Calculated properties

Within DFT-r2SCAN, RuSi4P4 [No. 1] is found to have a square root of the per-axis mean-square displacement (MSD) of Ru at 298 K of 0.052 angstrom, a square root of the per-axis mean-square displacement (MSD) of Si at 298 K of 0.067 angstrom and a square root of the per-axis mean-square displacement (MSD) of P at 298 K of 0.064 angstrom.

Within DFT-r2SCAN, ReOs3 [No. 194] is found to have a main component V_zz of the EFG tensor at Os of -8.36 ×10²¹ V/m² and an Os-site field-gradient asymmetry parameter of 0.35.

Within DFT-r2SCAN, Cu2MgSiSe2S2 [No. 5] is found to have a S a-axis RMS displacement at 298 K of 0.091 angstrom, a √⟨u_b²⟩ of S at 298 K of 0.096 angstrom and a u_rms,∥c(S, 298 K) of 0.097 angstrom.

Within DFT-HSE06, NiPdI4 [No. 12] is found to have a calculated bandgap of 0.66 eV.

Sr2Ca6Au [No. 225] was studied in DFT-r2SCAN, where its Ca-site field-gradient asymmetry parameter equals 0.00.

Within DFT-r2SCAN, Sr2Ir2Al3 [No. 12] is found to have a main component V_zz of the EFG tensor at Ir of -27.2 ×10²¹ V/m² and an Ir-site field-gradient asymmetry parameter of 0.53.

HgCrF6 [No. 2] was studied in r2SCAN+U, where its hole effective density of states (Nv) at room temperature equals 1.1e+20 cm^-3, its energy offset ΔE to the next same-spin valence band equals 0.18 eV and its ΔE to VB top of opposite spin equals 0.82 eV.

PtO2(O2) [No. 12] was studied in r2SCAN+rVV10, where its square root of the per-axis mean-square displacement (MSD) of Pt at 298 K equals 0.081 angstrom and its square root of the per-axis mean-square displacement (MSD) of O at 298 K equals 0.196 angstrom.

Within r2SCAN with spin–orbit coupling, Pd5Pt [C2/m] is found to have a magnetocrystalline anisotropy constant of 2.02 MJ/m³, a MAE of 0.19 meV per magnetic atom, a μ₀H_a of 15 T, a κ (magnetic hardness) of 4.59 and an upper bound on (BH)_max of 24 kJ/m³.

Within r2SCAN+rVV10 shifted to the HSE06 gap, BaBr4 [No. 2] is found to have a calculated absorption onset relative to the band gap of 0.26 eV.

Within HSE06 with spin–orbit coupling, stibnite Sb2S3 [No. 62] is found to have a Seebeck coefficient S_c of the undoped material at 900 K of 22 μV K⁻¹.

Nb3Mo2Ir [No. 65] was studied in DFT-r2SCAN, where its Ir quadrupolar coupling constant C_Q (absolute value) equals 473 MHz and its Ir NQR frequency ν_NQR (highest line) equals 237 MHz.

Within r2SCAN with spin–orbit coupling, Ti2CrCo [No. 123] is found to have a m_L(Ti) with spins along the c direction of -0.012 μB, a m_L(Cr) with spins along the c direction of -0.005 μB and an orbital moment per Cr atom (M ∥ a) of -0.006 μB.

LaHfTiIr2 [No. 119] was studied in DFT-r2SCAN, where its main component V_zz of the EFG tensor at Hf equals 22.2 ×10²¹ V/m².

YAg(110) on top of cubic C(110) was studied in r2SCAN+rVV10, where its interface dipole potential equals -2.13 eV.

NbB(001) on top of BaAu2P4(001) was studied in r2SCAN+rVV10 (remark: this method failed a lab check: work of separation), where its W_sep equals 2.96 J/m2.